Formula & Symmetry & System & Functional & Remark & Isotropic component of the tin-119 hyperfine tensor [MHz] & Anisotropic part (A∥ − a)/2 of the ¹¹⁹Sn hyperfine interaction [MHz] \\
\hline
rutile SnO2 & P4_2/mnm, No. 136 & Mg substitutional on Sn, charge 0, spin 1, about C2v symmetry, nucleus: Sn with 6 O at 2.01 to 2.08 Å, 4.68 Å from the atom with the most spin, mean of 2 alike & r2SCAN on HSE06 geometries & the isotropic part lacks core polarization & 13.4 & 0.19 \\